DFT results

Crystal & Symmetry & System & Method & Remark & Result \\
\hline
Ni$_{2}$CoMoSi$_{5}$(1 0 0) surface & #44 & t$_{film}$ = 3.8 Å & r²SCAN & - & electronic density of states near the Fermi level (within about 0.2 eV) 0.699 states/eV per atom \\
Ag$_{2}$RhZr(1 0 0) surface & #139 & t$_{film}$ = 7.6 Å & HSE & - & electronic density of states near the Fermi level (within about 0.2 eV) 0.346 states/eV per atom \\
VNb$_{2}$C$_{2}$(0 0 1) surface & #12 & t$_{film}$ = 16.5 Å & optB88-vdW & - & electronic density of states near the Fermi level (within about 0.2 eV) 0.601 states/eV per atom \\
Ru3Ir2Ni & P3m1 & (11-20) surface, 8.1 Å film & GGA-PBEsol & - & electronic density of states near the Fermi level (within about 0.2 eV) 1.462 states/eV per atom \\
PdTa$_{2}$(1 0 0) surface & #69 & t$_{film}$ = 12.7 Å & optB88-vdW & - & electronic density of states near the Fermi level (within about 0.2 eV) 0.910 states/eV per atom \\
MoTi$_{4}$C$_{4}$(1 0 0) surface & #87 & t$_{film}$ = 13.5 Å & SG4 & - & electronic density of states near the Fermi level (within about 0.2 eV) 0.515 states/eV per atom \\
Zr2Te & C2/m & (100) surface, 22.8 Å film & GGA-PBEsol & - & electronic density of states near the Fermi level (within about 0.2 eV) 0.951 states/eV per atom \\
K2N2F & C2/m & (010) surface, 5.7 Å film & HSE & - & electronic density of states near the Fermi level (within about 0.2 eV) 0.361 states/eV per atom \\
WTaS$_{3}$Se & #6 & two-dimensional structure, 2L & rVV10 & - & electronic density of states near the Fermi level (within about 0.2 eV) 0.420 states/eV per atom \\
Sn$_{5}$In$_{4}$(0 1 0) surface & #12 & t$_{film}$ = 9.6 Å & N12 & doubtful & electronic density of states near the Fermi level (within about 0.2 eV) 0.438 states/eV per atom \\
Ba3Sr2Ca & Cmmm & (100) surface, 9.9 Å film & r²SCAN+SOC & doubtful & electronic density of states near the Fermi level (within about 0.2 eV) 1.388 states/eV per atom \\
CaZn3Al & I4mm & (100) surface, 8.3 Å film & r²SCAN & - & electronic density of states near the Fermi level (within about 0.2 eV) 0.465 states/eV per atom \\
FeCr2Se4 & C2/m & (110) surface, 10.2 Å film & PBEsol+SOC & - & electronic density of states near the Fermi level (within about 0.2 eV) 0.742 states/eV per atom; maximum local spin moment 2.878 Bohr magnetons; maximum absolute m$_{orb}$ over all atomic sites 0.143 Bohr magnetons \\
AuMgSb & #216 & - & v2-sregTM & - & electronic density of states near the Fermi level (within about 0.2 eV) 0.169 states/eV per atom; average band velocity magnitude at E$_{F}$ 6.563 10⁵ m/s \\
MoW$_{3}$(1 0 0) surface & #129 & t$_{film}$ = 9.4 Å & HSE & - & electronic density of states near the Fermi level (within about 0.2 eV) 0.810 states/eV per atom \\
tetragonal LaTeSe₂O & No. 129 & - & GGA-PBEsol & - & electronic density of states near the Fermi level (within about 0.2 eV) 0.154 states/eV per atom \\
MoTiC & #109 & - & HSE & - & electronic density of states near the Fermi level (within about 0.2 eV) 0.448 states/eV per atom \\
Mn3Co & P63/mmc & (0001) surface, 5.8 Å film & GGA-PBEsol & doubtful & electronic density of states near the Fermi level (within about 0.2 eV) 1.222 states/eV per atom; spin polarisation in the vicinity of the Fermi level -5.55 %; maximum local spin moment 0.947 Bohr magnetons \\
WSiC$_{2}$ & #160 & - & LDA & - & electronic density of states near the Fermi level (within about 0.2 eV) 0.398 states/eV per atom; average band velocity magnitude at E$_{F}$ 3.427 10⁵ m/s \\
NbTiHfN$_{3}$(11$\bar{2}$0) surface & #156 & t$_{film}$ = 9.3 Å & HSEsol+SOC & - & electronic density of states near the Fermi level (within about 0.2 eV) 0.318 states/eV per atom \\
Fe3GaAl & R-3m & (10-11) surface, 12.5 Å film & GGA-PBEsol & - & electronic density of states near the Fermi level (within about 0.2 eV) 0.751 states/eV per atom; spin polarisation in the vicinity of the Fermi level -32.86 %; maximum local spin moment 2.185 Bohr magnetons \\
PdRhAs & - & film with its surfaces parallel to the (100) planes, around 8 Å in thickness, indices relative to the ordered structure's axes & v2-sregTM & - & electronic density of states near the Fermi level (within about 0.2 eV) 0.535 states/eV per atom \\
Pt$_{2}$Sc$_{3}$ & - & film with its surfaces parallel to the (10$\bar{1}$0) planes, thickness ≈ 12 Å, Ag substituted for the outermost Pt & r²SCAN & - & electronic density of states near the Fermi level (within about 0.2 eV) 0.745 states/eV per atom \\
SnPt$_{5}$(0 1 0) surface & #65 & t$_{film}$ = 11.9 Å & r²SCAN & - & electronic density of states near the Fermi level (within about 0.2 eV) 0.780 states/eV per atom \\